First-principles data

Co4Ag in C2, [100], [010] shear strain component = +6.75%; GGA-PBEsol; total magnetic moment per atom: 1.30 μ_B/atom
MnS2 in Pnnm, (001)-plane biaxial strain: +4.5%, cell clamped out of plane; RPBE; total magnetic moment per atom: 0.00 μ_B/atom